At the PBE level, NbSi3C2Ge2 (#35) shows a formation energy of 0.28 eV/atom.